Simulation summary

DFT (r2SCAN) run on monoclinic Sn2Si5C5 [Cm] finished: density of states within about 0.4 eV of the Fermi level = 0.175 states/eV per atom
DFT (r2SCAN) run on trigonal HfTi2N3 [P-3m1], zirconium-on-hafnium substitution, 1 out of 4 finished: density of states within about 0.4 eV of the Fermi level = 0.364 states/eV per atom
RPBE run on rhombohedral ordered Ge0.25Sn0.375Si0.375 [R3m] finished: density of states within about 0.4 eV of the Fermi level = 0.057 states/eV per atom
DFT (LDA) run on monoclinic Ti5CN4 [C2/m] finished: density of states within about 0.4 eV of the Fermi level = 0.339 states/eV per atom